Calculated properties

Crystal; Symmetry; System; Theory; Result
As₂MnNi; P-3m1, #164; transition: Néel; PBE linear response; "θ_CW (linear response) 288 K; magnon band width W_mag (linear-response method) 157 meV; magnon velocity from linear response 25.8 km s⁻¹"
CaMnP₂Zn; P3m1, #156; transition: Néel; r2SCAN linear response; θ_CW (linear response) -1066 K
Ca2Mn4As3P; P-3m1; transition: Néel; r2SCAN linear response; θ_CW (linear response) -1997 K
CaMn₂Sb₂; P-3m1, #164; transition: Néel; r2SCAN linear response; θ_CW (linear response) -1319 K